Simulation summary

We ran r2SCAN+U+rVV10 on K4Mn3SnCl12 [Im-3m] and found that its largest spin magnetic moment in an atom-centered sphere is 4.40 μB.